With PBE0-D3(BJ)//ωB97X-D3(BJ), we obtain for the gas-phase ion-pair formation e⁻ + AlH(NHtBu) → Al(NHtBu)⁺ + H⁻ + e⁻ (remark: not checked against measurements) a 0 K thermochemical threshold energy of 8.88 eV.
Calculations on the gas-phase reaction e + GeN → Ge⁺ + N + 2e (parent molecule: germanium mononitride) with r²SCAN-D4//ωB97X-D3(BJ) (remark: not checked against measurements) yield a 0 K thermochemical threshold energy of 11.45 eV.
With ωB97M-V//ωB97X-D3(BJ), we obtain for the gas-phase dissociative electron attachment e⁻ + AlMe2(OMe) → AlMe2 + OCH3⁻ (remark: not checked against measurements) a 0 K thermochemical threshold energy of 3.58 eV.
Calculations on the gas-phase dissociative electron attachment e⁻ + MoCl(PMe3) → MoCl⁻ + PMe3 with r²SCAN-D4//ωB97X-D3(BJ) (remark: not checked against measurements; a ground state's spin is unsure) yield a 0 K thermochemical threshold energy of 0.53 eV.
Calculations on the appearance of F⁺ from gaseous CFClBrI under electron impact (co-products: CClBrI + 2 e⁻) with CCSD(T)//ωB97X-D3(BJ) yield a 0 K thermochemical threshold energy of 21.69 eV.
With B2GP-PLYP-D3(BJ)//ωB97X-D3(BJ), we obtain for the gas-phase dissociative electron attachment e⁻ + WEtCl5 → WEtCl4 + Cl⁻ (remark: not checked against measurements) a 0 K thermochemical threshold energy of -1.40 eV.
Calculations on the gas-phase dissociative electron attachment e⁻ + Sc(OH)3 → Sc(OH)2 + OH⁻ with PBE0-D3(BJ)//ωB97X-D3(BJ) (remark: not checked against measurements) yield a 0 K thermochemical threshold energy of 3.68 eV.
With CCSD(T)//ωB97X-D3(BJ), we obtain for the gas-phase dissociative ionization e⁻ + AlCl(OMe) → Al(OMe) + Cl⁺ + 2 e⁻ (remark: not checked against measurements) a 0 K thermochemical threshold energy of 15.83 eV.
Calculations on gas-phase Mo(CO)2(NH3)⁺ production via e⁻ + Mo(CO)3(NH3) → Mo(CO)2(NH3)⁺ + CO + 2e⁻ with ωB97M-V//ωB97X-D3(BJ) (remark: not checked against measurements; far from the other functionals; a ground state's spin is unsure) yield a 0 K thermochemical threshold energy of 8.44 eV.
Calculations on SiH3⁻ formation from gaseous Bi(SiH3)2 by electron-induced ion-pair dissociation, leaving Bi(SiH3)⁺ with B2GP-PLYP-D3(BJ)//ωB97X-D3(BJ) (remark: not checked against measurements) yield a 0 K thermochemical threshold energy of 8.29 eV.
With r²SCAN-D4//ωB97X-D3(BJ), we obtain for the gas-phase dissociative ionization e⁻ + RhClBr → RhCl⁺ + Br + 2 e⁻ (remark: not checked against measurements) a 0 K thermochemical threshold energy of 11.77 eV.
Calculations on the gas-phase dissociative electron attachment e⁻ + NHSiMe3 → SiMe3 + NH⁻ (parent molecule: trimethylsilylaminyl radical) with B2GP-PLYP-D3(BJ)//ωB97X-D3(BJ) (remark: not checked against measurements) yield a 0 K thermochemical threshold energy of 3.62 eV.